First-principles data

Calculations on Ni3Zn2As (R-3m) with r2SCAN meta-GGA yield a width of the photon-energy range with hyperbolic dispersion of 0.00 eV and a mean imaginary part of the interband dielectric function from 800 to 2500 nm of 35.